First-principles data

Formula & Space group & Case & Method & Result \\
\hline
Lu2In & P63/mmc & - & r2SCAN+rVV10 & mass per unit volume 10.07 g/cc; energy relative to competing phases -13 meV atom⁻¹; energy of cohesion 4.37 eV per atom; density of states at the Fermi energy 0.93 per eV per atom \\
CuCdAlTe3 & Cm & - & r2SCAN+rVV10 & splitting between the lowest and next conduction bands at the conduction band minimum 0.98 eV; minimum energy spacing between the highest and second-highest valence bands near the band edge 0.20 eV; hole effective mass in the lightest direction 0.19 m_e; maximum eigenvalue of the hole effective-mass tensor 22.95 m_e; magnitude of the exchange splitting of the valence band edge 0.00 eV; energy separation between the highest and second-highest valence bands at the VBM k-point 0.25 eV \\
rhombohedral magnesium hafnate & R-3, #148 & neutral O vacancy defect & r²SCAN & total magnetic moment change ΔM upon vacancy formation 0.00 Bohr magnetons \\
tetragonal AlTa2O6 (aluminum tantalum oxide) & P4_2/mnm, #136 & (110) surface & r²SCAN & specific surface energy 0.91 J/m^2 \\
orthorhombic ScInSe3 (scandium indium selenide) & Cmc2_1, #36 & - & r²SCAN & mass per unit volume 4.95 g/cc; energy relative to competing phases 65 meV atom⁻¹; energy of cohesion 4.07 eV per atom \\
rhombohedral Ni2PtSn4 intermetallic & R-3m, #166 & - & r2SCAN+rVV10 & elongation of the Wulff shape 1; Wulff shape flatness 1.049; percentage of total facet area from the dominant form in the equilibrium morphology 35 %; mean surface energy of the equilibrium morphology 1.27 J/m^2; ΔEf (5 nm particle) -0.148 eV per atom; Wulff crystal sphericity 0.96 \\
monoclinic C2HN7O6 & P2_1/c, #14 & - & r2SCAN+rVV10 & total magnetic moment per atom 0.00 Bohr magnetons per atom \\
hexagonal BaAu5 intermetallic & P6/mmm, #191 & (11-20) surface & r²SCAN & specific surface energy 0.77 J/m^2 \\
Rb3SiO3(NH2) & P-1 & - & r²SCAN & self-trapping energy of the hole polaron 0.784 eV; self-trapped hole level depth 2.12 eV \\
tetragonal Be7Cd8SnSi16As32 & I-4, #82 & - & HSE & atomic volume 21.9 Å3/atom \\
hexagonal CeCo3Cu2 intermetallic & P6/mmm, #191 & (10-10) surface & RPBE & work function Φ 3.11 eV \\
orthorhombic MnFeAl2 intermetallic & Pmmm, #47 & - & r²SCAN & mass per unit volume 5.17 g/cc; energy relative to competing phases 29 meV atom⁻¹; energy of cohesion 4.04 eV per atom; density of states at the Fermi energy 0.40 per eV per atom \\